Within r²SCAN+rVV10//rev-vdW-DF2, the reaction RuO(chd)* → Ru(chd)* + O* on Ru(10-15) (chd: 1,3-cyclohexadiene) (remark: the same calculation in rev-vdW-DF2 missed its lab check) is found to have an activation energy (Ea) relative to the adsorbed reactant state of 0.77 eV.

Within RPBE//rev-vdW-DF2, loss of one I atom from adsorbed MoI3 to the surface, forming MoI2* and I*, on Si-terminated MoSi2(112) in the tetragonal phase (remark: the top lies below the separated reactants or products) is found to have an activation energy (Ea) relative to the adsorbed reactant state of -0.03 eV.

BCl2* dissociation to BCl* + Cl* on B/Mo(110) with 23.2 B atoms/nm² (lateral cell area: 1.12 nm²) was studied in RPBE//rev-vdW-DF2, where its activation energy (Ea) relative to the adsorbed reactant state equals 0.28 eV, its reverse activation barrier from the separately adsorbed products equals 1.13 eV and its coverage-induced shift of the transition-state energy from its clean-surface value, both relative to the gas phase equals 0.62 eV.

the loss of one H atom from adsorbed CCHCHCHCCH2CH2CO to the Rh(211) surface, leaving CCHCHCHCCHCH2CO* and H* was studied in r²SCAN+rVV10//rev-vdW-DF2 (remark: the same calculation in rev-vdW-DF2 missed its lab check; the slab's lower magnetic state isn't used), where its activation energy (Ea) relative to the adsorbed reactant state equals 0.38 eV.

Within r²SCAN+rVV10//rev-vdW-DF2, the reaction Si(CH3)2(OC(CH3)(CHC(CH3)(O)))* → acac* + Si(CH3)2* on Ir(111) (acac: acetylacetonate) (remark: the same calculation in rev-vdW-DF2 missed its lab check) is found to have an activation energy (Ea) relative to the adsorbed reactant state of 0.76 eV.

the reaction SiH2N(CH3)2* → SiHN(CH3)2* + H* on Si/Ti-terminated C54-TiSi2(131) (axes a < b < c) was studied in optB88-vdW//rev-vdW-DF2 (remark: the same calculation in rev-vdW-DF2 missed its lab check), where its activation energy (Ea) relative to the adsorbed reactant state equals 0.83 eV.

SiHI(ads) → SiH(ads) + I(ads) on Si-terminated PtSi(011) (axes b < a < c) was studied in r²SCAN+rVV10//rev-vdW-DF2 (remark: the same calculation in rev-vdW-DF2 missed its lab check), where its activation energy (Ea) relative to the adsorbed reactant state equals 0.09 eV.

SiCl2I* → SiClI* + Cl* on Co/Si-terminated CoSi(100) was studied in optB88-vdW//rev-vdW-DF2 (remark: the same calculation in rev-vdW-DF2 missed its lab check), where its activation energy (Ea) relative to the adsorbed reactant state equals 0.24 eV.